4H-SiC in P63mc, interstitial Cr, 4H polytype, charge +1, 1 unpaired electron | HSE06 | minimum principal value of the onsite force-constant tensor Φii of the chromium atom 23.7 eV/Å² | on-site force constant of Cr along the intermediate principal axis 33.0 eV/Å² | on-site spring constant k_max of chromium in the direction of greatest stiffness 33.0 eV/Å²